{"compound": "MgMn5Cr(PO4)6", "space_group": "P1", "method": "hybrid DFT (HSE06)", "calculated smallest direct band-gap energy E_g,dir [eV]": 2.53}
{"compound": "PtTiS₄ (platinum titanium sulfide)", "space_group": "P2/m, no. 10", "method": "hybrid DFT (HSE06)", "calculated smallest direct band-gap energy E_g,dir [eV]": 1.29, "bandgap calculated with spin–orbit coupling (SOC) [eV]": 1.23, "calculated lowest direct bandgap including spin-orbit interaction [eV]": 1.28}
{"compound": "Mg₄CN₄", "space_group": "Pnma, no. 62", "method": "hybrid DFT (HSE06)", "calculated smallest direct band-gap energy E_g,dir [eV]": 3.23, "bandgap calculated with spin–orbit coupling (SOC) [eV]": 3.23}
{"compound": "VRb₂PoSe₂", "space_group": "C2/m, no. 12", "method": "hybrid DFT (HSE06)", "calculated smallest direct band-gap energy E_g,dir [eV]": 1.81, "bandgap calculated with spin–orbit coupling (SOC) [eV]": 1.59}
{"compound": "NiPtO₃ (nickel platinum oxide)", "space_group": "R3̄, no. 148", "method": "hybrid DFT (HSE06)", "calculated smallest direct band-gap energy E_g,dir [eV]": 3.61, "bandgap calculated with spin–orbit coupling (SOC) [eV]": 3.48}
{"compound": "SrGaPaO₅ (strontium gallium protactinium oxide)", "space_group": "C2/c, no. 15", "method": "DFT (r2SCAN)", "calculated smallest direct band-gap energy E_g,dir [eV]": 3.79, "bandgap calculated with spin–orbit coupling (SOC) [eV]": 3.50}
{"compound": "Ga₃RbP₆O₂₀", "space_group": "C222₁, no. 20", "method": "hybrid DFT (HSE06)", "calculated smallest direct band-gap energy E_g,dir [eV]": 6.89, "bandgap calculated with spin–orbit coupling (SOC) [eV]": 6.85}
{"compound": "half-Heusler YPdSb", "space_group": "F-43m", "method": "hybrid DFT (HSE06)", "calculated smallest direct band-gap energy E_g,dir [eV]": 1.32, "bandgap calculated with spin–orbit coupling (SOC) [eV]": 0.33, "calculated lowest direct bandgap including spin-orbit interaction [eV]": 1.12}
{"compound": "C₁₈H₄N₂O₄", "space_group": "P2₁/c, no. 14", "method": "hybrid DFT (HSE06)", "calculated smallest direct band-gap energy E_g,dir [eV]": 2.43, "bandgap calculated with spin–orbit coupling (SOC) [eV]": 2.40}
{"compound": "AlRhO₄ (aluminum rhodium oxide)", "space_group": "I4₁md, no. 109", "method": "hybrid DFT (HSE06)", "calculated smallest direct band-gap energy E_g,dir [eV]": 0.93}
{"compound": "C₅H₆O₄Zn", "space_group": "P2/c, no. 13", "method": "r2SCAN+rVV10", "calculated smallest direct band-gap energy E_g,dir [eV]": 5.42}
{"compound": "C₁₁H₂₀N₂O₄", "space_group": "P1̄, no. 2", "method": "hybrid DFT (HSE06)", "calculated smallest direct band-gap energy E_g,dir [eV]": 6.08, "bandgap calculated with spin–orbit coupling (SOC) [eV]": 5.95}
{"compound": "C6H9BrN2O6P2", "space_group": "P-1", "method": "hybrid DFT (HSE06)", "calculated smallest direct band-gap energy E_g,dir [eV]": 3.75, "bandgap calculated with spin–orbit coupling (SOC) [eV]": 3.70}
{"compound": "Gd3Lu5O12", "space_group": "P1", "method": "hybrid DFT (HSE06)", "calculated smallest direct band-gap energy E_g,dir [eV]": 5.14}
{"compound": "BaCuO2", "space_group": "P3121", "method": "hybrid DFT (HSE06)", "calculated smallest direct band-gap energy E_g,dir [eV]": 1.68}
{"compound": "Rb₆I₅Cl", "space_group": "C2/m, no. 12", "method": "r2SCAN+rVV10", "calculated smallest direct band-gap energy E_g,dir [eV]": 4.40, "bandgap calculated with spin–orbit coupling (SOC) [eV]": 4.10}
{"compound": "SrBiMnFeO6", "space_group": "R3", "method": "hybrid DFT (HSE06)", "calculated smallest direct band-gap energy E_g,dir [eV]": 2.66, "bandgap calculated with spin–orbit coupling (SOC) [eV]": 2.43}
{"compound": "Cs2MgCdBr6", "space_group": "R-3m", "method": "hybrid DFT (HSE06)", "calculated smallest direct band-gap energy E_g,dir [eV]": 3.66, "bandgap calculated with spin–orbit coupling (SOC) [eV]": 3.59}
{"compound": "Cs₂NaTl₃Cl₆ (cesium sodium thallium chloride)", "space_group": "C2/m, no. 12", "method": "hybrid DFT (HSE06)", "calculated smallest direct band-gap energy E_g,dir [eV]": 4.40, "bandgap calculated with spin–orbit coupling (SOC) [eV]": 4.15, "calculated lowest direct bandgap including spin-orbit interaction [eV]": 4.22}
{"compound": "Rb3Ir2H9", "space_group": "P63/mmc", "method": "hybrid DFT (HSE06)", "calculated smallest direct band-gap energy E_g,dir [eV]": 3.56, "bandgap calculated with spin–orbit coupling (SOC) [eV]": 3.46, "calculated lowest direct bandgap including spin-orbit interaction [eV]": 3.52}
{"compound": "Ba₂SrAs₂ (barium strontium arsenide)", "space_group": "P2₁/c, no. 14", "method": "hybrid DFT (HSE06)", "calculated smallest direct band-gap energy E_g,dir [eV]": 1.96, "bandgap calculated with spin–orbit coupling (SOC) [eV]": 1.90}
{"compound": "Li₂CeAcSe₄ (lithium cerium actinium selenide)", "space_group": "P2/m, no. 10", "method": "hybrid DFT (HSE06)", "calculated smallest direct band-gap energy E_g,dir [eV]": 2.50}
{"compound": "K3CrO4", "space_group": "Fmm2", "method": "hybrid DFT (HSE06)", "calculated smallest direct band-gap energy E_g,dir [eV]": 2.67}
{"compound": "C8H8ClN3S", "space_group": "P-1", "method": "hybrid DFT (HSE06)", "calculated smallest direct band-gap energy E_g,dir [eV]": 3.46, "bandgap calculated with spin–orbit coupling (SOC) [eV]": 3.36}